Computed values

r²SCAN gives neutral Va_Al (6-fold site) in Al3 Ir2 in #164 (45-atom cell, Al-rich growth conditions) a formation energy E_f of 3.25 eV.
vdW-DF3-opt1 predicts that neutral Ta_Ti in Hf2 N1 Ta1 Ti1 in #123 (30-atom supercell, referenced to the pure elements) (remark: doubtful: it includes the strain energy of another functional's geometry) has a formation energy E_f of 0.49 eV.
r²SCAN predicts that a neutral S vacancy (site 3 of 5) in Pb7S5SeTe in Imm2 (28-atom cell, from the pure elements) has a formation energy E_f of 2.25 eV.
HSE predicts that neutral Ti_Nb in Al2 C3 Nb2 Ti3 in #166 (40-atom supercell, referenced to the pure elements) (remark: doubtful: it includes the strain energy of another functional's geometry) has a formation energy E_f of -0.29 eV.
r2SCAN+D3(BJ)-ATM predicts that neutral Mg_i in ordered Mg0.4Cd0.6S0.8Te0.2 in #160 (40-atom supercell, referenced to the pure elements) has a formation energy E_f of 2.38 eV.
rVV10 predicts that neutral Li_i in Hg1 I1 N1 O3 in #62 (48-atom supercell, referenced to the pure elements) has a formation energy E_f of -1.71 eV.
PET-OMAD-S (machine-learned potential) gives a neutral Ga-on-La antisite in La2Rh4GaSn3 in P-4m2 (30-atom cell, from the pure elements) a formation energy E_f of 1.90 eV.
r²SCAN predicts that a neutral Ge-on-Si antisite in SnGe6Si in Amm2 (32-atom cell, from the pure elements) has a formation energy E_f of -0.08 eV.
HSE gives neutral Va_Sc (13-fold site) in Sc8 Se1 in #189 (27-atom cell, Se-rich growth conditions) (remark: doubtful: it includes the strain energy of another functional's geometry) a formation energy E_f of 1.79 eV.
PET-OMAD-S (machine-learned potential) predicts that a neutral Ca-on-Ba antisite in BaCaIrGa in R3m (28-atom cell, from the pure elements) has a formation energy E_f of -0.23 eV.
r²SCAN predicts that a neutral Zr vacancy (next to 6 Se) in ZrPtSe2Te2 in P3m1 (36-atom cell, from the pure elements) (remark: doubtful: it includes the strain energy of another functional's geometry) has a formation energy E_f of 6.53 eV.
PET-OMAD-S (machine-learned potential) predicts that neutral W_Mg in Mg2 Pd9 W1 in #123 (48-atom supercell, referenced to the pure elements) has a formation energy E_f of 1.13 eV.